compound, space group, theory, remark, result
EuZnPF, P4/nmm, r²SCAN, -, maximum local magnetic moment 6.70 μB; μ_0M 0.00 T; energy gain of the FM state over the most stable alternative spin configuration -3 meV per magnetic atom
TlFe2O4, Fd-3m, r2SCAN+U, -, maximum local magnetic moment 3.98 μB; μ_0M 1.20 T; unsigned degree of spin polarisation at E_F 83 %; energy gain of the FM state over the most stable alternative spin configuration 13 meV per magnetic atom
Li2OsO4, P-421m, r²SCAN, -, maximum local magnetic moment 0.57 μB; μ_0M 0.00 T; unsigned degree of spin polarisation at E_F 0.0 %; energy gain of the FM state over the most stable alternative spin configuration -17 meV per magnetic atom
Rb4RhO5, I4, r²SCAN, the magnetic order is undecided, maximum local magnetic moment 1.11 μB; μ_0M 0.00 T; energy gain of the FM state over the most stable alternative spin configuration 0.0 meV per magnetic atom